First-principles data

HfZr$_2$O$_6$ (I4/mmm, No. 139), at 3 GPa / PBE / volume: 11.0 Å³/atom
CoPdGeSi (Pmn2$_1$, No. 31) / MACE-MPA-0 (machine-learned potential) / shear modulus (Hill average): 59.50 GPa / Young's modulus (Hill average): 157.3 GPa
SnReSe4 (P-6m2), +1.6% biaxial strain in the (0001) plane, other dimensions held / rev-vdW-DF2 / mean distance to the nearest neighbour: 2.664 Å / shortest distance from Re to its first shell of neighbours: 2.584 Å / longest distance from Re to its first shell of neighbours: 2.584 Å
TiNb$_2$TaC$_4$ (P2/m, No. 10) / r2SCAN / density of states within about 0.2 eV of the Fermi level: 0.331 states/eV per atom
Ga$_2$AuBi$_3$ (P6/mmm, No. 191) / PBEsol / density of states within about 0.2 eV of the Fermi level: 0.483 states/eV per atom
Sr$_2$SbNbO$_6$ (P4/mmm, No. 123) / PBE / energy of formation: -2.38 eV/atom
LaLuF$_6$ (P2/m, No. 10), +0.8% uniaxial strain along [010] / PBE / energy relative to the unstrained cell: 0.162 meV/atom / uniaxial stress, positive in tension: 0.794 GPa
GaAl4P5 (Imm2) / PBE / volume: 20.9 Å³/atom
C2SiN4 (Cc) / HSE06@PBE / theoretical smallest direct gap: 3.107 eV
Hf$_2$NbTiO$_8$ (I-42m, No. 121) / HSE06 / theoretical band gap: 2.17 eV
NbSnS$_4$ (P2/m, No. 10), -2.25% uniaxial strain along [010] / PBEsol / density of states within about 0.2 eV of the Fermi level: 0.402 states/eV per atom
Ca$_3$Ga$_2$O$_5$Cl$_2$ (I4/mmm, No. 139) / PBE+D3(BJ) (remark: without LO-TO splitting) / top optical phonon: 773 cm-1